Simulation summary

According to r2SCAN, orthorhombic VCoB₃ (Cmcm) has a L* (CIELAB colour) of 77, a CIELAB red-green coordinate a* of 2, a b* coordinate in CIELAB colour space of -1 and a chroma (C*_ab) of 2. At the r2SCAN level, hexagonal Ti₃GaC₂ (P6₃/mmc) shows a L* (CIELAB colour) of 76, a CIELAB red-green coordinate a* of 1, a b* coordinate in CIELAB colour space of 1 and a chroma (C*_ab) of 1. At the r2SCAN level, orthorhombic La₂RhCuZn₄ (Amm2) shows a L* (CIELAB colour) of 80, a CIELAB red-green coordinate a* of -4, a b* coordinate in CIELAB colour space of 1 and a chroma (C*_ab) of 4. According to r2SCAN, tetragonal TiPt₂Cu (I4/mmm) has a L* (CIELAB colour) of 80, a CIELAB red-green coordinate a* of -2, a b* coordinate in CIELAB colour space of 1 and a chroma (C*_ab) of 2. At the r²SCAN+rVV10 level, monoclinic CH₃NH₃InI₃ (Pm) shows a L* (CIELAB colour) of 41, a CIELAB red-green coordinate a* of 1, a b* coordinate in CIELAB colour space of -7 and a chroma (C*_ab) of 7. According to r²SCAN+rVV10, monoclinic Y₆BiSb₃Se₂ (C2/m) has a L* (CIELAB colour) of 65, a CIELAB red-green coordinate a* of -3, a b* coordinate in CIELAB colour space of -2 and a chroma (C*_ab) of 4. According to r2SCAN, RuRh5Pt2 (I4/mmm) has a L* (CIELAB colour) of 92, a CIELAB red-green coordinate a* of -1, a b* coordinate in CIELAB colour space of 2 and a chroma (C*_ab) of 2. According to r2SCAN, Cu3Te2S2 (C2/m) has a L* (CIELAB colour) of 74, a CIELAB red-green coordinate a* of -1, a b* coordinate in CIELAB colour space of 3 and a chroma (C*_ab) of 4.